Simulation summary

PET-OMat-S+D3(BJ) (machine-learned potential) run on Mg4Zn4Se3S5 [P1, #1] finished: bulk modulus = 62 GPa
PBEsol run on ordered SiTe1.5S0.5 [C2, #5] finished: bulk modulus = 18 GPa